DFT results

Within rev-vdW-DF2, atomic N on the Rh(100) surface (the most weakly bound atom of an adsorbed layer of 10.4 N atoms/nm² (6 per cell), with the others left on the surface, most stable site) (remark: metastable, as a structure with two adatoms bonded lies lower) is found to have a N height above the topmost atoms of the clean surface of 1.50 angstrom, a nearest N–Rh separation of 1.88 angstrom, a distance from N to its nearest N neighbor in the adlayer of 2.82 angstrom and a Bader charge on N of -0.62 e. an interstitial nitrogen impurity just beneath the (100) face of tungsten (1.2 N/nm², most stable site at depth ≤ 2.15 Å) was studied in rev-vdW-DF2, where its N height above the topmost atoms of the clean surface equals -2.80 angstrom, its nearest N–W separation equals 1.99 angstrom and its Bader charge on N equals -1.51 e. Within rev-vdW-DF2, interstitial nitrogen in the subsurface region of stepped Ir(211) (most favorable subsurface site in the top 2.15 Å for the most weakly adsorbed atom at a coverage of 9.6 N atoms per nm² (7 per supercell), the rest left on the surface) is found to have a N height above the topmost atoms of the clean surface of -1.05 angstrom, a nearest N–Ir separation of 1.94 angstrom, a distance from N to its nearest N neighbor in the adlayer of 2.81 angstrom and a Bader charge on N of -0.79 e. Within rev-vdW-DF2, N_ad on NiAl(110) (mixed Al/Ni termination) (least tightly bound of 7 adsorbed N per cell (10.0 per nm²), on its energetically most favorable site, with the others kept on the surface) (remark: the layer reconstructs the surface, and other reconstructions may be lower; metastable, as a structure with a displaced host atom lies over 1 eV lower) is found to have a N height above the topmost atoms of the clean surface of 1.01 angstrom, a nearest N–Al separation of 1.80 angstrom, a nearest N–Ni separation of 2.02 angstrom, a distance from N to its nearest N neighbor in the adlayer of 2.84 angstrom and a Bader charge on N of -1.73 e. the N in-diffusion saddle point for the Al termination of Al$_{3}$Ta(110) (the weakest-bound atom of a 4.3 N atoms/nm² adlayer (3 per cell), others kept on the surface, between its most stable site within 2.15 Å below the surface and that 2.15–5 Å deep) was studied in rev-vdW-DF2, where its N height above the topmost atoms of the clean surface equals -3.12 angstrom, its nearest N–Al separation equals 1.84 angstrom, its nearest N–Ta separation equals 1.98 angstrom, its distance from N to its nearest N neighbor in the adlayer equals 4.64 angstrom and its Bader charge on N equals -2.09 e. Within rev-vdW-DF2, the saddle point for N diffusing into the Si-terminated tetragonal WSi$_{2}$(112) surface (θ_N = 4.8 nm⁻² (4 atoms/cell), least-bound adatom between its lowest on-surface minimum and its lowest subsurface minimum at depth ≤ 2.15 Å, rest of the adlayer still adsorbed) (remark: the saddle leads to a state with a displaced host atom) is found to have a N height above the topmost atoms of the clean surface of -0.57 angstrom, a nearest N–Si separation of 1.73 angstrom, a nearest N–W separation of 1.98 angstrom, a distance from N to its nearest N neighbor in the adlayer of 2.73 angstrom and a Bader charge on N of -1.87 e. interstitial N just below the surface of Mo/Si-terminated tetragonal MoSi$_{2}$(110) (most favorable subsurface site in the top 2.15 Å for the most weakly adsorbed atom at a coverage of 9.3 N atoms per nm² (5 per supercell), the rest left on the surface) was studied in rev-vdW-DF2 (remark: the layer reconstructs the surface, and other reconstructions may be lower; a whole plane shifted sideways, so it may depend on the slab's size), where its N height above the topmost atoms of the clean surface equals -0.20 angstrom, its nearest N–Si separation equals 1.81 angstrom, its nearest N–Mo separation equals 2.15 angstrom, its distance from N to its nearest N neighbor in the adlayer equals 2.48 angstrom and its Bader charge on N equals -1.87 e.